Computed values

Within HSE06+D3, BaSeS (Cmcm) is found to have a theoretical band gap of 1.94 eV.
Ti2Ta5Nb (I4/mmm) was studied in DFT-HSE06, where its formation energy equals 0.07 eV per atom.
ordered Mg0.5Zn0.5Se (R3m) ((0001) biaxial strain, ε = -2.4%) was studied in DFT-r2SCAN, where its strain normal to the (0001) plane equals 1.723 %.
Within DFT-r2SCAN, Mg2CdZnSe4 (Cm) ((001) biaxial strain, ε = -1.6%) is found to have a longest distance from Zn to its first shell of neighbours of 2.494 Å and a strain normal to the (001) plane of 1.722 %.